Crystal; Case; Method; Remark; gas-phase electronic contribution to ΔG‡ at 25 °C [kJ mol⁻¹]; Implicit solvation contribution to the free energy barrier at 25 °C [kJ mol⁻¹]; Zero-point energy contribution to the Gibbs free energy of activation at 25 °C [kJ mol⁻¹]; Thermal enthalpy contribution to the Gibbs free energy of activation at 25 °C [kJ mol⁻¹]; -TΔS term in the Gibbs free energy barrier at 25 °C [kJ mol⁻¹]
the aqueous cleavage of the Si-O bond of Si(OSiH3)F2-OSiH3 (a cluster model of SiO2) by H3PO4; 3 further explicit waters, etchant at 1 mol/L, associative path; ωB97M-V/SMD//B3LYP-D4; this method missed its lab check; -101.4; 87.1; 9.7; -4.5; 68.8
aqueous InCl2(H2O)-PH2 + HBr reaction (In–P cleavage, InP cluster model); pathway with the new ligand coordinating to the metal first, 3 additional explicit waters, preformed etchant complex at 1 mol/L; ωB97M-V/SMD//B3LYP-D4; "this method missed its lab check; the metal has fewer neighbors than in many solids, so may react far more easily than its film; the metal may hold too few waters; ωB97M-V's barriers on metals are below measured ones"; 33.2; 19.7; -9.2; -2.2; 5.2
aqueous cleavage of the Ge-H bond of GeH(GeH3)2-H (a cluster model of germanium) by water (helped by HF); 3 more waters included explicitly, 1 mol dm⁻³ etchant, proceeds directly with no adduct; ωB97M-V/SMD//B3LYP-D4; "this method missed its lab check; ωB97M-V's barriers for Ge and SiGe are far above those from measured etch rates"; 135.0; -39.5; 2.1; 0.9; 53.9
Si–Cl bond cleavage in SiCl3-Cl via acid hydrolysis with H3O⁺ in water; extra explicit waters: 3, etchant: 1 M, mechanism: associative; ωB97M-V/SMD//B3LYP-D4; "this method missed its lab check; probably too high, as the hydronium must stay beside the bond"; 91.0; -82.4; 13.0; -4.3; 62.9
the aqueous cleavage of the Si-H bond of Si(SiH3)(CH3)(OH)-H (a cluster model of silicon with carbon) by F⁻; 3 further explicit waters, etchant at 1 mol/L, associative path; ωB97M-V/SMD//B3LYP-D4; this method missed its lab check; -52.0; 73.3; 2.4; -5.3; 64.3
aqueous Si-O scission with H2O2 as the etching species (no O-O cleavage, Si(OSiH3)3-OH cluster for SiO2); extra explicit waters: 3, etchant: 1 M, mechanism: associative; ωB97M-V/SMD//B3LYP-D4; this method missed its lab check; 5.6; 20.4; 0.7; -5.4; 66.6
aqueous-phase oxidation of Ga(OH)2(H2O)-AsH2 (a model cluster for GaAs) with H2O2 at the Ga-As bond; stepwise oxidative pathway, 1 M etchant, 4 added explicit waters; ωB97M-V/SMD//B3LYP-D4; "this method missed its lab check; probably too high, as this functional overestimates saddles with a long O-O bond; the metal has fewer neighbors than in many solids, so may react far more easily than its film; the metal may hold too few waters; ωB97M-V's barriers on metals are below measured ones"; 155.1; -36.0; -8.8; 2.1; -2.8
the aqueous cleavage of the Si-C bond of Si(OH)3-C≡CH (a cluster model of a low-k film, as made or after a plasma) by acid hydrolysis with H3O⁺; 3 further explicit waters, etchant at 1 mol/L, associative path; ωB97M-V/SMD//B3LYP-D4; "this method missed its lab check; probably too high, as the hydronium must stay beside the bond"; 42.3; 41.3; 5.5; -6.5; 66.9
aqueous cleavage of the Ge-Ge bond of Ge(GeH3)(OH)2-GeH3 (a cluster model of germanium) by HF with H3O⁺; with 3 extra water molecules treated explicitly, 1 mol L⁻¹ preassembled etchant, via an associative pathway; ωB97M-V/SMD//B3LYP-D4; "this method missed its lab check; ωB97M-V's barriers for Ge and SiGe are far above those from measured etch rates"; 226.6; -87.6; 0.3; -6.7; 12.3
hydrolytic cleavage of the silicon–oxygen bond of the SiO2 model compound Si(OH)3-OSi(OH)F2 facilitated by aqueous H3PO4; extra explicit waters: 3, etchant: 1 M, mechanism: associative; ωB97M-V/SMD//B3LYP-D4; this method missed its lab check; 57.0; 7.2; 4.6; -5.4; 12.6
wet-etch step in which aqueous HF2⁻ breaks the Si-N bond of the SiCN cluster model Si(NH2)3-N(CH3)2; extra explicit waters: 3, etchant: 1 M, mechanism: associative; ωB97M-V/SMD//B3LYP-D4; "this method missed its lab check; ωB97M-V's Si-N barriers are far below those from measured etch rates"; 78.6; -138.6; 25.5; -2.6; 58.0
wet-etch step in which aqueous HF2⁻ breaks the Ge-Si bond of the SiGe cluster model GeHF2-SiH3; extra explicit waters: 3, etchant: 1 M, mechanism: associative; ωB97M-V/SMD//B3LYP-D4; "this method missed its lab check; B3LYP-D4 and ωB97M-V disagree, so the saddle may be misplaced; ωB97M-V's barriers for Ge and SiGe are far above those from measured etch rates"; 51.4; 31.8; 8.3; -1.9; 58.7
aqueous cleavage of the Sn-O bond of Sn(OH)3-OGa(OH)2(H2O) (a cluster model of an oxide of In, Ga, Zn or Sn, such as IGZO or ITO) by HF with H3O⁺; pathway with the new ligand coordinating to the metal first, 3 additional explicit waters, preformed etchant complex at 1 mol/L; ωB97M-V/SMD//B3LYP-D4; "this method missed its lab check; the metal has fewer neighbors than in many solids, so may react far more easily than its film; the metal may hold too few waters; ωB97M-V's barriers on metals are below measured ones; forms with a further bridge, which can be much lower, were left out"; 93.4; -34.9; -2.7; -3.1; 5.3
wet-etch step in which aqueous OH⁻ breaks the Sn-O bond of the SnO2 cluster model Sn(OH)3-OSn(OH)3; 1 further explicit water, etchant at 1 mol/L, hydrolysis; ωB97M-V/SMD//B3LYP-D4; "this method missed its lab check; the metal has fewer neighbors than in many solids, so may react far more easily than its film; the metal may hold too few waters; with so few waters the separated reactants lie too high, so the etchant seems too reactive; ωB97M-V's barriers on metals are below measured ones; forms with a further bridge, which can be much lower, were left out"; 31.0; 15.1; -0.8; -2.6; 4.3
aqueous reaction of water with the SiGeSn model cluster SiF3-SnH3 that breaks the Si–Sn bond; extra explicit H2O: 3, medium: pure water, mechanism: associative; ωB97M-V/SMD//B3LYP-D4; this method missed its lab check; 84.9; -80.2; 3.6; -2.3; 49.2
the aqueous cleavage of the Si-N bond of Si(NHSiH3)(OSiH3)(OH)-NHSiH3 (a cluster model of silicon oxynitride) by HF with H3O⁺; 3 further explicit waters, etchant at 1 mol/L, its parts already together, associative path; ωB97M-V/SMD//B3LYP-D4; "this method missed its lab check; ωB97M-V's Si-N barriers are far below those from measured etch rates"; -101.8; 55.1; 15.7; -0.8; 58.4
Si nitride Si-N scission by H2SO4 (Si(NH2)3-NHSiH3 cluster, aqueous phase); with 3 extra water molecules treated explicitly, 1 mol L⁻¹ preassembled etchant, via an associative pathway; ωB97M-V/SMD//B3LYP-D4; "this method missed its lab check; probably overstates the barrier, as another protonated group would leave first; ωB97M-V's Si-N barriers are far below those from measured etch rates"; 124.0; -72.6; 0.1; -3.9; 7.4
the aqueous cleavage of the Ge-O bond of Ge(OH)2F-OSiH3 (a cluster model of SiGe's oxide) by HF; 3 further explicit waters, etchant at 1 mol/L, associative path; ωB97M-V/SMD//B3LYP-D4; this method missed its lab check; -19.7; 47.9; -2.3; -2.4; 4.7
the aqueous cleavage of the Si-O bond of Si(OH)3-OC2H5 (a cluster model of deposited SiO2) by F⁻; 3 further explicit waters, etchant at 1 mol/L, associative path; ωB97M-V/SMD//B3LYP-D4; this method missed its lab check; -61.5; 57.6; 12.0; -8.4; 74.8
hydrolytic Si–N scission by the acid H3O⁺(aq) in a Si(NH2)3-NHSi(NH2)3 cluster representing silicon nitride; extra explicit waters: 3, etchant: 1 M, mechanism: associative; ωB97M-V/SMD//B3LYP-D4; "this method missed its lab check; probably overstates the barrier, as another protonated group would leave first; another path, with a much lower barrier, may be taken instead; ωB97M-V's Si-N barriers are far below those from measured etch rates"; 81.4; -10.3; -9.5; 1.2; -2.9
OH⁻ attack on SiH3–OSiH3 (molecular model of HSQ) in water with cleavage of the Si–O bond; extra explicit waters: 3, etchant: 1 M, mechanism: associative; ωB97M-V/SMD//B3LYP-D4; "this method missed its lab check; rough, as its top isn't a saddle"; -23.3; 4.8; 7.9; 1.4; 46.5
aqueous cleavage of the Si-C bond of Si(OH)3-CH2OH (a cluster model of a low-k film, as made or after a plasma) by OH⁻; extra explicit waters: 3, etchant: 1 M, mechanism: associative; ωB97M-V/SMD//B3LYP-D4; this method missed its lab check; 97.5; 16.6; -5.3; -1.1; 2.6
aqueous cleavage of the Si-O bond of Si(CH(CH3)2)(OH)2-OSiH3 (a cluster model of a low-k film or a silane's monolayer) by HF; extra explicit waters: 3, etchant: 1 M, mechanism: associative; ωB97M-V/SMD//B3LYP-D4; this method missed its lab check; 14.3; -13.0; 10.1; -1.8; 56.0
wet-etch step in which aqueous HF2⁻ breaks the Hf-O bond of the HfO2 cluster model Hf(OH)3-OHf(OH)3; 3 added explicit waters, c(etchant) = 1 mol/L, via initial addition of the new group to the metal; ωB97M-V/SMD//B3LYP-D4; "this method missed its lab check; the metal has fewer neighbors than in many solids, so may react far more easily than its film; the metal may hold too few waters; ωB97M-V's barriers on metals are below measured ones; forms with a further bridge, which can be much lower, were left out"; 28.0; 29.3; -5.2; 2.1; -6.0
Zr–O bond cleavage by HCl in the zirconium silicate cluster model Zr(OH)3-OSi(OH)3 in aqueous solution; pathway with the new ligand coordinating to the metal first, 3 additional explicit waters, preformed etchant complex at 1 mol/L; ωB97M-V/SMD//B3LYP-D4; "this method missed its lab check; the vibrations don't confirm a saddle; the metal has fewer neighbors than in many solids, so may react far more easily than its film; the metal may hold too few waters; ωB97M-V's barriers on metals are below measured ones; forms with a further bridge, which can be much lower, were left out"; -14.8; 77.8; 2.0; -5.6; 11.1
aqueous cleavage of the In-O bond of [In(OH)3-OSi(OH)3]⁻ (a cluster model of a silicate of In) by H2O2 (keeping its O-O bond); 3 added explicit waters, c(etchant) = 1 mol/L, via initial addition of the new group to the metal; ωB97M-V/SMD//B3LYP-D4; "this method missed its lab check; the metal has fewer neighbors than in many solids, so may react far more easily than its film; the metal may hold too few waters; ωB97M-V's barriers on metals are below measured ones; forms with a further bridge, which can be much lower, were left out"; 72.9; -16.2; -19.4; -0.9; 2.1
Si-Si bond cleavage in SiH2(SiH3)-SiH3 (a cluster model of silicon) by HCl in aqueous solution; adduct-free direct pathway, 1 M etchant as a preformed complex, 3 added explicit waters; ωB97M-V/SMD//B3LYP-D4; this method missed its lab check; 86.7; 11.0; -9.4; 7.6; 30.5
aqueous cleavage of the Si-O bond of Si(CH3)3-OSiH3 (a cluster model of a low-k organosilicate) by water (helped by H2PO4⁻); 3 more waters included explicitly, 1 mol dm⁻³ etchant, proceeds directly with no adduct; ωB97M-V/SMD//B3LYP-D4; this method missed its lab check; 211.7; -128.4; -2.5; 4.1; 43.8
the aqueous cleavage of the Si-H bond of Si(BH3⁻)(SiH3)(OH)-H (a cluster model of silicon with boron) by water; 3 further explicit waters, in pure water, direct path with no adduct; ωB97M-V/SMD//B3LYP-D4; this method missed its lab check; 105.6; 3.6; -7.9; -4.4; 51.1
Si–Si bond-breaking reaction between water and Si(GeH3)(SiH3)(OH)-SiH3 (a cluster representing SiGe) under aqueous conditions; direct mechanism in pure water, no adduct, 3 extra explicit H2O; ωB97M-V/SMD//B3LYP-D4; this method missed its lab check; 145.5; -85.0; 1.6; -1.6; 47.6
aqueous-phase Nb–N bond scission by F⁻ in the model cluster NbO(OH)2-NHNbO(OH)2 for the oxidised surface of niobium nitride; 3 added explicit waters, c(etchant) = 1 mol/L, via initial addition of the new group to the metal; ωB97M-V/SMD//B3LYP-D4; "this method missed its lab check; the vibrations don't confirm a saddle; the metal has fewer neighbors than in many solids, so may react far more easily than its film; the metal may hold too few waters; ωB97M-V's barriers on metals are below measured ones; forms with a further bridge, which can be much lower, were left out"; 61.5; -3.8; -5.5; -1.6; 2.9
the aqueous cleavage of the Si-Si bond of SiH3-SiH3 (a cluster model of silicon) by NH3; 3 further explicit waters, etchant at 1 mol/L, direct path with no adduct; ωB97M-V/SMD//B3LYP-D4; this method missed its lab check; 115.5; -12.5; -7.7; -2.3; 50.9